crystal, symmetry, system, theory, remark, result
La4NiPdN4, Cmmm, -, PBEsol, -, aggregate shear-wave velocity VS 2.704 km/s; Debye temperature ΘD from the average sound velocity 350.3 K
Ti2AlC, R-3m, "neutral Al vacancy, 28-atom cell", r²SCAN, -, average nearest-neighbor outward relaxation at the defect site 0.026 Å; greatest distance moved by any host atom 0.046 Å
AgS2, Cc, -, SCAN0, -, calculated largest Eg near the Fermi energy 3.508 eV; calculated energy gap between occupied and unoccupied states 3.508 eV
ZrICl, Cm, -, r²SCAN+D3(BJ), -, compression modulus 25 GPa
Ni3CuSn3, Cm, "(010) surface, 6.1 Å film", r²SCAN, -, average distance from each atom to its closest neighbor 2.463 Å; film thickness measured between the outermost atomic centers 4.372 Å; minimum nearest-neighbour distance 2.364 Å
CsVSe3, C2221, -, PBEsol, -, formation enthalpy -0.89 eV/atom
Mg4Pd5Cu, P4/mmm, "Au substituting for Pd (next to 4 Cu, 4 Mg and 6 Pd), 1 in 20", r²SCAN, -, a 3.176 Å; c-axis lattice parameter 15.06 Å; average distance from the dopant site to its 14 nearest neighbors 2.865 Å; per-atom volume change ΔV/V0 0.514 %
Mo2AsP2, Cm, -, LDA, doubtful: it includes the strain energy of another functional's geometry, ΔH_mix relative to Mo2P3 (P-6m2) and Mo2As3 (P-6m2) 29.00 meV per atom
Hf4FeSi, P4/mcc, "(101) surface, 8.2 Å film", SevenNet-l3i5 (machine-learned potential), -, E_surf 1.55 J/m²
ε-Fe2N-type W2C, -, "chromium at the tungsten position, substituted fraction x = 1/18", r²SCAN+rVV10, -, electronic density of states near the Fermi level (within about 0.4 eV) 0.552 states/eV per atom
LaCo2Ga5, Immm, -, HSE06, -, cell volume per atom 16.8 Å³/atom
BaLaNiRuO6, I-4, "(1 0 0) slab, slab thickness = 8.3 Å", HSE06, -, total magnetic moment per atom 0.50 μ_B/atom
Ag3In2GaSe6, C2/m, -, PBEsol, -, calculated bandgap 0.00 eV
Cd5S3Te2, Cm, "neutral cadmium antisite on the tellurium site (site 1 of 2), 30-atom supercell", HSE06, -, average nearest-neighbor outward relaxation at the defect site -0.067 Å; greatest distance moved by any host atom 0.740 Å
SrCu4As2, P42/mnm, "neutral native arsenic interstitial, 28-atom supercell", AM05, -, electronic density of states near the Fermi level (within about 0.4 eV) 0.287 states/eV per atom
TiCoPtAl, R3m, "scandium at the titanium position, substituted fraction x = 1/8", r²SCAN+rVV10, doubtful, total magnetization of the cell 0.132 Bohr magnetons; maximum local spin moment 1.658 Bohr magnetons
LaCo, R-3m, "nickel at the cobalt position, substituted fraction x = 1/14", HSE12, "doubtful: the cells may differ in a second way, such as a distortion that only some of them made, so their differences needn't come from the stated change", electronic density of states near the Fermi level (within about 0.4 eV) 0.627 states/eV per atom
V5Co8, R-3m, -, PET-OMat-S (machine-learned potential), -, compression modulus 195 GPa
Hf3AlN, Cmcm, "boron at the nitrogen position, substituted fraction x = 1/6", r²SCAN, -, a 3.328 Å; b-axis lattice constant 11.36 Å; c-axis lattice parameter 8.928 Å; average distance from the dopant site to its 6 nearest neighbors 2.316 Å; per-atom volume change ΔV/V0 1.556 %
Sr2Ca2SiGe3N4, Pm, -, LDA, doubtful: it includes the strain energy of another functional's geometry, formation enthalpy -0.90 eV/atom
Heusler HfNi2Al, Fm-3m, "(1 1 0) slab, slab thickness = 8.5 Å", r²SCAN, doubtful: it includes the strain energy of another functional's geometry, E_surf 1.91 J/m²
In4S3Se3, C2, "arsenic at the selenium position (site 2 of 2), substituted fraction x = 1/9", SCAN+rVV10, -, calculated energy gap between occupied and unoccupied states 0.000 eV
MgY3Ir2, P4/mmm, -, PET-MAD-S 1.6 (machine-learned potential), without LO-TO splitting, maximum zone-center phonon frequency (no LO-TO splitting) 225 cm-1
Fr4AuBr3, Cmmm, "neutral Br-on-Au antisite, 32-atom cell", HSE06, -, average nearest-neighbor outward relaxation at the defect site -0.014 Å; greatest distance moved by any host atom 0.016 Å